Simulation summary

According to GGA-PBEsol, BaMgAg intermetallic (space group P4/nmm, no. 129) has a density of states within about 0.4 eV of the Fermi level of 0.780 states/eV per atom and a highest zone-centre vibration of the computed cell of 215.0 cm⁻¹.